Computed values

According to r²SCAN, orthorhombic AuCo3Ga2 [Pmma] (remark: the magnetic order is undecided) has a net magnetic moment μ of 0.79 μ_B/atom.
According to r²SCAN, monoclinic Cd4O9Ta2 (20-1) [P21/c] has a γ_surf of 1.12 J m-2.